First-principles data

Compound & Case & Functional & Remark & Result \\
\hline
dimerized 2×1 (100) surface of Si0.5Ge0.5 with one hydrogen atom chemisorbed on each dimer atom & band of the bend of GeH bonded to Ge and two Si (mixed with the bend of GeH bonded to two Ge and Si; 4 modes per cell), supercell cross-section 1.2 nm² & r²SCAN+rVV10 & one random arrangement of the alloy & proportion of the band due to the named motion 74 % \\
[MoO3F(H2O)]⁻ dissolved in water & distorted trigonal bipyramidal, singlet & ωB97M-V/SMD//B3LYP-D4 with no outer waters & - & HOMO energy level (E_HOMO) -10.288 eV; lowest unoccupied molecular orbital (LUMO) energy (state may be diffuse) 0.784 eV; Gibbs energy of solvation in a continuum solvent -300.1 kJ/mol; μ (center-of-mass origin) 6.75 D \\
H3PO4-assisted Si(NHSiH3)F2-NHSiH3 + H2O reaction (aqueous Si–N cleavage, silicon nitride cluster model) & associative pathway, 3 additional explicit waters, etchant concentration 1 mol/L & PBE0-D3(BJ)/SMD//B3LYP-D4 & this method missed its lab check & Gibbs energy of the seventh transition state relative to the separated reactants (H transfer, 25 °C) 21.3 kJ/mol; Gibbs free energy change ΔG from the free reactants to the 7th intermediate (adduct) at 25 °C 2.1 kJ/mol; Gibbs energy of the eighth transition state relative to the separated reactants (Si-N breaks, 25 °C) 27.2 kJ/mol; ΔG of the product complex vs. separated reactants (25 °C) -32.9 kJ/mol \\
the gas-phase reaction MeCpH → cyclo[C(CH2)CH2CHCHCH] + H & MeCpH: 1-methylcyclopentadiene & CCSD(T)//PBE0-D3(BJ) & not checked against measurements & enthalpy of reaction at 298 K 343.8 kJ/mol \\